Computed values

Formula; Space group; Functional; Result
Cd1 Mg1 Se4 Zn2; I-42m, #121; r2SCAN+rVV10; net magnetic moment 0.00 μB/atom
β-USi2; P6/mmm; GGA-PBEsol; bulk modulus 135 GPa